First-principles data

Compound, Method, Remark, Result
"Cr3Si/Si(100) Schottky contact, with interfacial Ag", r²SCAN with HSE06 band edges, this method failed its lab check, Schottky barrier Φn 0.59 eV; Schottky barrier Φp 0.53 eV
SrMg2Sb2(0001) (P-3m1)/Ba2SnO4(001) (I4/mmm) interface, r²SCAN+rVV10 with HSE06 band edges, -, ΔEv (SrMg2Sb2 relative to Ba2SnO4) 3.38 eV; ΔEc (SrMg2Sb2 relative to Ba2SnO4) 0.25 eV
CoAl(110)/wurtzite-type ZnO(11−20), r²SCAN+rVV10, this method failed its lab check, reversible work per unit area to separate the interface into two free surfaces 1.67 J m-2; adhesion work (no more than twice the surface energy of the metal) 1.67 J m-2; equilibrium wetting angle θeq 112 deg
PdTe2 on AlGaN2(0001), r²SCAN with HSE06 band edges, this method failed its lab check, Schottky barrier Φn 1.00 eV; Schottky barrier Φp 3.18 eV
PtGe2/InAlP2(110) Schottky contact, r²SCAN, -, interface energy 0.54 J m-2
Pd(001)/molybdenum disilicide-type MoSi2(110), r²SCAN+rVV10, -, film–substrate separation 2.08 Å
Ti2N/3C-SiC(100) Schottky contact, r²SCAN, -, interface energy 2.14 J m-2
Ti8C5(01-15) (R-3m)/NbAs(101) (I41md) interface, r²SCAN+rVV10, -, work per unit area to separate the interface into two free surfaces 2.67 J m-2; minimum distance across the interface d_min 2.17 Å; contact potential across the interface -0.65 eV